Calculated properties

The etch step (*O)3Si(SH) + HF(g) + H2O(g) → (*O)3SiF + H2O(g) + H2S(g) (HF replacing SH, with H2O as the proton's relay) on (101)-oriented α-cristobalite SiO2 with 4.9 single surface silanol groups per square nanometer (periodic slab with a lateral area of 1.63 nm²) was studied in r2SCAN+rVV10, where its length of the new Si-F bond in the product equals 1.58 Å. Within r2SCAN+rVV10, the etch step (*Si)2(*SiF)SiF + HF(g) → (*Si)(*SiF)SiF2 + *SiH (HF breaking the Si-Si back bond) on Si(100)(2×1)-F, one F atop each dimer atom (lateral cell area of 1.18 nm²) is found to have a length of the new Si-F bond in the product of 1.59 Å and a length of the new Si-H bond in the product of 1.49 Å. Within r2SCAN+rVV10, the etch step (*N)2(*NH)Si(NH2) + HF(g) + NH3(g) → (*N)2(*NH)SiF + NH3(g) + NH3(g) (HF replacing NH2, with NH3 as the proton's relay) on amorphous Si3N4 with 4.3 NH2 and 4.3 NH per nm² (at the Si that starts bonded to N at 1.71, N at 1.71, N at 1.81 and N at 1.85 Å, whose 1.71 Å bond breaks, 1.16 nm² cell) (remark: its edge-sharing tetrahedra may be unusually reactive; one patch of a glass that a learned potential made; one site of one small amorphous model; the surface is metastable, as it has a lower form) is found to have a length of the new Si-F bond in the product of 1.61 Å.